a learned potential, on slabs that it relaxed and DFT didn't gives Cs2V5O13 (No. 107) a mean surface energy of the equilibrium shape, from slabs that a learned potential relaxed and DFT didn't of 0.50 J/m², a share of the equilibrium shape on its main form of face, from slabs that a learned potential relaxed and DFT didn't of 35 %, a flatness of the equilibrium shape, from slabs that a learned potential relaxed and DFT didn't of 1.17, an elongation of the equilibrium shape, from slabs that a learned potential relaxed and DFT didn't of 1 and a sphericity of the equilibrium shape, from slabs that a learned potential relaxed and DFT didn't of 0.93.
a learned potential, on slabs that it relaxed and DFT didn't predicts that Zn3Al2Se6 (C2) has a mean surface energy of the equilibrium shape, from slabs that a learned potential relaxed and DFT didn't of 0.72 J/m², a share of the equilibrium shape on its main form of face, from slabs that a learned potential relaxed and DFT didn't of 18 %, a flatness of the equilibrium shape, from slabs that a learned potential relaxed and DFT didn't of 1.19, an elongation of the equilibrium shape, from slabs that a learned potential relaxed and DFT didn't of 1.14 and a sphericity of the equilibrium shape, from slabs that a learned potential relaxed and DFT didn't of 0.934.
a learned potential, on slabs that it relaxed and DFT didn't predicts that Ba8Nb7O24 (No. 156) has a mean surface energy of the equilibrium shape, from slabs that a learned potential relaxed and DFT didn't of 0.88 J/m², a share of the equilibrium shape on its main form of face, from slabs that a learned potential relaxed and DFT didn't of 49 %, a flatness of the equilibrium shape, from slabs that a learned potential relaxed and DFT didn't of 1.61, an elongation of the equilibrium shape, from slabs that a learned potential relaxed and DFT didn't of 1 and a sphericity of the equilibrium shape, from slabs that a learned potential relaxed and DFT didn't of 0.83.
a learned potential, on slabs that it relaxed and DFT didn't predicts that Sc9Te2 (Cmc21) has a mean surface energy of the equilibrium shape, from slabs that a learned potential relaxed and DFT didn't of 1.30 J/m², a share of the equilibrium shape on its main form of face, from slabs that a learned potential relaxed and DFT didn't of 19 %, a flatness of the equilibrium shape, from slabs that a learned potential relaxed and DFT didn't of 1.11, an elongation of the equilibrium shape, from slabs that a learned potential relaxed and DFT didn't of 1.05 and a sphericity of the equilibrium shape, from slabs that a learned potential relaxed and DFT didn't of 0.96.
a learned potential, on slabs that it relaxed and DFT didn't gives Zr3PdGa3 (No. 12) a mean surface energy of the equilibrium shape, from slabs that a learned potential relaxed and DFT didn't of 1.929 J/m², a share of the equilibrium shape on its main form of face, from slabs that a learned potential relaxed and DFT didn't of 19 %, a flatness of the equilibrium shape, from slabs that a learned potential relaxed and DFT didn't of 1.04, an elongation of the equilibrium shape, from slabs that a learned potential relaxed and DFT didn't of 1.04 and a sphericity of the equilibrium shape, from slabs that a learned potential relaxed and DFT didn't of 0.96.
a learned potential, on slabs that it relaxed and DFT didn't predicts that AgZn2BO4 (No. 121) has a mean surface energy of the equilibrium shape, from slabs that a learned potential relaxed and DFT didn't of 1.097 J/m², a share of the equilibrium shape on its main form of face, from slabs that a learned potential relaxed and DFT didn't of 39 %, a flatness of the equilibrium shape, from slabs that a learned potential relaxed and DFT didn't of 1.09, an elongation of the equilibrium shape, from slabs that a learned potential relaxed and DFT didn't of 1 and a sphericity of the equilibrium shape, from slabs that a learned potential relaxed and DFT didn't of 0.92.
a learned potential, on slabs that it relaxed and DFT didn't predicts that Ca2Ge3O8 (C2/m) has a mean surface energy of the equilibrium shape, from slabs that a learned potential relaxed and DFT didn't of 1.06 J/m², a share of the equilibrium shape on its main form of face, from slabs that a learned potential relaxed and DFT didn't of 31 %, a flatness of the equilibrium shape, from slabs that a learned potential relaxed and DFT didn't of 1, an elongation of the equilibrium shape, from slabs that a learned potential relaxed and DFT didn't of 1.314 and a sphericity of the equilibrium shape, from slabs that a learned potential relaxed and DFT didn't of 0.93.
a learned potential, on slabs that it relaxed and DFT didn't predicts that CuGe2As3 (No. 9) has a mean surface energy of the equilibrium shape, from slabs that a learned potential relaxed and DFT didn't of 0.865 J/m², a share of the equilibrium shape on its main form of face, from slabs that a learned potential relaxed and DFT didn't of 20 %, a flatness of the equilibrium shape, from slabs that a learned potential relaxed and DFT didn't of 1.03, an elongation of the equilibrium shape, from slabs that a learned potential relaxed and DFT didn't of 1.04 and a sphericity of the equilibrium shape, from slabs that a learned potential relaxed and DFT didn't of 0.97.
a learned potential, on slabs that it relaxed and DFT didn't gives RhTa3S6 (P6322) a mean surface energy of the equilibrium shape, from slabs that a learned potential relaxed and DFT didn't of 1.34 J/m², a share of the equilibrium shape on its main form of face, from slabs that a learned potential relaxed and DFT didn't of 23 %, a flatness of the equilibrium shape, from slabs that a learned potential relaxed and DFT didn't of 1.6, an elongation of the equilibrium shape, from slabs that a learned potential relaxed and DFT didn't of 1 and a sphericity of the equilibrium shape, from slabs that a learned potential relaxed and DFT didn't of 0.94.
a learned potential, on slabs that it relaxed and DFT didn't gives Fe3CrV4O16 (No. 5) a mean surface energy of the equilibrium shape, from slabs that a learned potential relaxed and DFT didn't of 0.71 J/m², a share of the equilibrium shape on its main form of face, from slabs that a learned potential relaxed and DFT didn't of 66 %, a flatness of the equilibrium shape, from slabs that a learned potential relaxed and DFT didn't of 1.01, an elongation of the equilibrium shape, from slabs that a learned potential relaxed and DFT didn't of 1.33 and a sphericity of the equilibrium shape, from slabs that a learned potential relaxed and DFT didn't of 0.84.
a learned potential, on slabs that it relaxed and DFT didn't gives Cd3BeS4 (No. 31) a mean surface energy of the equilibrium shape, from slabs that a learned potential relaxed and DFT didn't of 0.66 J/m², a share of the equilibrium shape on its main form of face, from slabs that a learned potential relaxed and DFT didn't of 23 %, a flatness of the equilibrium shape, from slabs that a learned potential relaxed and DFT didn't of 1, an elongation of the equilibrium shape, from slabs that a learned potential relaxed and DFT didn't of 1.54 and a sphericity of the equilibrium shape, from slabs that a learned potential relaxed and DFT didn't of 0.916.
a learned potential, on slabs that it relaxed and DFT didn't gives ZrNbN2 (No. 123) (face: (0 0 1)) a mean surface energy of the equilibrium shape, from slabs that a learned potential relaxed and DFT didn't of 1.84 J/m², a share of the equilibrium shape on its main form of face, from slabs that a learned potential relaxed and DFT didn't of 64 %, a flatness of the equilibrium shape, from slabs that a learned potential relaxed and DFT didn't of 1, an elongation of the equilibrium shape, from slabs that a learned potential relaxed and DFT didn't of 1.04, a sphericity of the equilibrium shape, from slabs that a learned potential relaxed and DFT didn't of 0.82 and a share of the equilibrium shape on {001}, from slabs that a learned potential relaxed and DFT didn't of 31 %.
a learned potential, on slabs that it relaxed and DFT didn't predicts that Sc3SiN2 (No. 194) (face: (0 0 1)) has a mean surface energy of the equilibrium shape, from slabs that a learned potential relaxed and DFT didn't of 1.90 J/m², a share of the equilibrium shape on its main form of face, from slabs that a learned potential relaxed and DFT didn't of 53 %, a flatness of the equilibrium shape, from slabs that a learned potential relaxed and DFT didn't of 1, an elongation of the equilibrium shape, from slabs that a learned potential relaxed and DFT didn't of 1.5, a sphericity of the equilibrium shape, from slabs that a learned potential relaxed and DFT didn't of 0.92 and a share of the equilibrium shape on {001}, from slabs that a learned potential relaxed and DFT didn't of 4 %.
a learned potential, on slabs that it relaxed and DFT didn't gives Sc4Ge3 (No. 220) (face: (1 0 0)) a mean surface energy of the equilibrium shape, from slabs that a learned potential relaxed and DFT didn't of 1.65 J/m², a share of the equilibrium shape on its main form of face, from slabs that a learned potential relaxed and DFT didn't of 66 %, a flatness of the equilibrium shape, from slabs that a learned potential relaxed and DFT didn't of 1, an elongation of the equilibrium shape, from slabs that a learned potential relaxed and DFT didn't of 1, a sphericity of the equilibrium shape, from slabs that a learned potential relaxed and DFT didn't of 0.98 and a share of the equilibrium shape on {100}, from slabs that a learned potential relaxed and DFT didn't of 13.3 %.
a learned potential, on slabs that it relaxed and DFT didn't predicts that Pr12Ni6Bi (No. 204) (face: (1 0 0)) has a mean surface energy of the equilibrium shape, from slabs that a learned potential relaxed and DFT didn't of 1.15 J/m², a share of the equilibrium shape on its main form of face, from slabs that a learned potential relaxed and DFT didn't of 40 %, a flatness of the equilibrium shape, from slabs that a learned potential relaxed and DFT didn't of 1, an elongation of the equilibrium shape, from slabs that a learned potential relaxed and DFT didn't of 1, a sphericity of the equilibrium shape, from slabs that a learned potential relaxed and DFT didn't of 0.98 and a share of the equilibrium shape on {100}, from slabs that a learned potential relaxed and DFT didn't of 7.2 %.
a learned potential, on slabs that it relaxed and DFT didn't gives Na2HgSnS4 (I-4) (face: (0 0 1)) a mean surface energy of the equilibrium shape, from slabs that a learned potential relaxed and DFT didn't of 0.45 J/m², a share of the equilibrium shape on its main form of face, from slabs that a learned potential relaxed and DFT didn't of 38 %, a flatness of the equilibrium shape, from slabs that a learned potential relaxed and DFT didn't of 1, an elongation of the equilibrium shape, from slabs that a learned potential relaxed and DFT didn't of 1.02, a sphericity of the equilibrium shape, from slabs that a learned potential relaxed and DFT didn't of 0.96 and a share of the equilibrium shape on {001}, from slabs that a learned potential relaxed and DFT didn't of 9 %.
a learned potential, on slabs that it relaxed and DFT didn't predicts that Hf15SiO32 (No. 1) has a mean surface energy of the equilibrium shape, from slabs that a learned potential relaxed and DFT didn't of 1.55 J/m², a share of the equilibrium shape on its main form of face, from slabs that a learned potential relaxed and DFT didn't of 22 %, a flatness of the equilibrium shape, from slabs that a learned potential relaxed and DFT didn't of 1.1, an elongation of the equilibrium shape, from slabs that a learned potential relaxed and DFT didn't of 1 and a sphericity of the equilibrium shape, from slabs that a learned potential relaxed and DFT didn't of 0.908.
a learned potential, on slabs that it relaxed and DFT didn't gives CaCuVO4(OH) (P212121) a mean surface energy of the equilibrium shape, from slabs that a learned potential relaxed and DFT didn't of 0.87 J/m², a share of the equilibrium shape on its main form of face, from slabs that a learned potential relaxed and DFT didn't of 31 %, a flatness of the equilibrium shape, from slabs that a learned potential relaxed and DFT didn't of 1.17, an elongation of the equilibrium shape, from slabs that a learned potential relaxed and DFT didn't of 1.01 and a sphericity of the equilibrium shape, from slabs that a learned potential relaxed and DFT didn't of 0.93.
a learned potential, on slabs that it relaxed and DFT didn't predicts that CaSc2O4 (No. 62) has a mean surface energy of the equilibrium shape, from slabs that a learned potential relaxed and DFT didn't of 1.58 J/m², a share of the equilibrium shape on its main form of face, from slabs that a learned potential relaxed and DFT didn't of 35 %, a flatness of the equilibrium shape, from slabs that a learned potential relaxed and DFT didn't of 1.08, an elongation of the equilibrium shape, from slabs that a learned potential relaxed and DFT didn't of 1.06 and a sphericity of the equilibrium shape, from slabs that a learned potential relaxed and DFT didn't of 0.933.
a learned potential, on slabs that it relaxed and DFT didn't predicts that Al3Se2S2 (C2/m) has a mean surface energy of the equilibrium shape, from slabs that a learned potential relaxed and DFT didn't of 0.218 J/m², a share of the equilibrium shape on its main form of face, from slabs that a learned potential relaxed and DFT didn't of 34 %, a flatness of the equilibrium shape, from slabs that a learned potential relaxed and DFT didn't of 1.26, an elongation of the equilibrium shape, from slabs that a learned potential relaxed and DFT didn't of 1.46 and a sphericity of the equilibrium shape, from slabs that a learned potential relaxed and DFT didn't of 0.86.
a learned potential, on slabs that it relaxed and DFT didn't gives MnCo5Ga4 (No. 166) a mean surface energy of the equilibrium shape, from slabs that a learned potential relaxed and DFT didn't of 2.15 J/m², a share of the equilibrium shape on its main form of face, from slabs that a learned potential relaxed and DFT didn't of 40 %, a flatness of the equilibrium shape, from slabs that a learned potential relaxed and DFT didn't of 1.03, an elongation of the equilibrium shape, from slabs that a learned potential relaxed and DFT didn't of 1 and a sphericity of the equilibrium shape, from slabs that a learned potential relaxed and DFT didn't of 0.94.
a learned potential, on slabs that it relaxed and DFT didn't gives Ba2ZnSe3 (No. 62) a mean surface energy of the equilibrium shape, from slabs that a learned potential relaxed and DFT didn't of 0.559 J/m², a share of the equilibrium shape on its main form of face, from slabs that a learned potential relaxed and DFT didn't of 32 %, a flatness of the equilibrium shape, from slabs that a learned potential relaxed and DFT didn't of 1.04, an elongation of the equilibrium shape, from slabs that a learned potential relaxed and DFT didn't of 1.07 and a sphericity of the equilibrium shape, from slabs that a learned potential relaxed and DFT didn't of 0.92.
a learned potential, on slabs that it relaxed and DFT didn't gives SrAu2O4 (I41/a) (face: (0 0 1)) a mean surface energy of the equilibrium shape, from slabs that a learned potential relaxed and DFT didn't of 1.66 J/m², a share of the equilibrium shape on its main form of face, from slabs that a learned potential relaxed and DFT didn't of 40 %, a flatness of the equilibrium shape, from slabs that a learned potential relaxed and DFT didn't of 1, an elongation of the equilibrium shape, from slabs that a learned potential relaxed and DFT didn't of 1.26, a sphericity of the equilibrium shape, from slabs that a learned potential relaxed and DFT didn't of 0.94 and a share of the equilibrium shape on {001}, from slabs that a learned potential relaxed and DFT didn't of 0.00 %.
a learned potential, on slabs that it relaxed and DFT didn't gives Gd3InN (No. 221) (face: (1 1 1)) a mean surface energy of the equilibrium shape, from slabs that a learned potential relaxed and DFT didn't of 1.452 J/m², a share of the equilibrium shape on its main form of face, from slabs that a learned potential relaxed and DFT didn't of 43 %, a flatness of the equilibrium shape, from slabs that a learned potential relaxed and DFT didn't of 1, an elongation of the equilibrium shape, from slabs that a learned potential relaxed and DFT didn't of 1, a sphericity of the equilibrium shape, from slabs that a learned potential relaxed and DFT didn't of 0.96 and a share of the equilibrium shape on {111}, from slabs that a learned potential relaxed and DFT didn't of 8 %.